formula & symmetry & method & volume per atom [Å3/atom] \\
\hline
Cd2GeSiAs4 & I-4 & DFT-HSE06 & 25 \\
NbNiIrPt & Pmmm & AM05 & 14 \\